Computed values

## Sn2InTi6 (P-62m)
PBEsol results
lowest zone-center optical phonon frequency (negative if imaginary): 88.74 cm^-1
phonon resistivity ρph perpendicular to c at T = 300 K: 203.3 μΩ-cm
c-axis resistivity due to electron-phonon scattering at 300 K: 30.95 μΩ-cm
λe-ph: 0.386
mean free path le of conduction electrons at 300 K: 2.683 nm

## Mg3ZrIr4 (P4/mmm)
SevenNet-0 (machine-learned potential) results
E_f: -0.54 eV/atom

## BaSiCl6 (Fm-3m)
PBEsol results
electron band mass: 0.56 mₑ

## Ga5P3As2 (R3m)
PET-MAD-S 1.6 (machine-learned potential) results
remark: without LO-TO splitting
highest-frequency Γ mode without LO–TO splitting: 374 cm^-1

## GaPtGe (F-43m)
OFR2 results
volume per atom: 17.5 Å3/atom

## ZnPdYGe2 (I-4m2)
HSE06 results
lowest zone-center optical phonon frequency (negative if imaginary): 60.12 cm^-1

## TlIn2RbSe4 (P-6m2), -1% isotropic strain within the (10-10) plane
DSH+SOC results
theoretical minimum direct band gap: 1.794 eV

## PbTiZrN2 (Cmcm), lattice fixed to that of ZrTiPbO2
r2SCAN results
remark: without LO-TO splitting
highest-frequency Γ mode without LO–TO splitting: 842 cm^-1

## Ga3AlPd4 (Im-3m)
HSE06 results
volume per atom: 14.5 Å3/atom

## SnCdBa (Cmcm)
HSE06 results
theoretical band gap: 0.00 eV

## SrBi2O4 (C2/m)
r2SCAN results
εs: 26.0

## PSeCl (R3m)
MGGAC results
electron band mass: 0.31 mₑ

## Zn3BeAt8 (C2)
optB86b-vdW results
remark: doubtful: it includes the strain energy of another functional's geometry
mixing energy relative to BeAt2 and ZnAt2 in the Ibam structure: 4.037 meV atom⁻¹

## V3TaC4 (Pm-3m)
PBEsol+DMFT results
maximum dynamically screened moment of a d shell in the paramagnetic state: 0.121 μB
largest unscreened (instantaneous) d-shell local moment: 1.738 μB
quasi-particle mass in units of the bare band mass: 1.191

## PdTaHg (P4/nmm)
HSE06 results
lowest zone-center optical phonon frequency (negative if imaginary): 19.45 cm^-1

## antimony sulfide bromide (P3m1), lattice fixed to that of InSBr
LDA results
theoretical minimum direct band gap: 1.218 eV
measured: unstrained SbSBr (Pnma): band gap = 2.2 eV (single crystal, photoconductivity spectrum)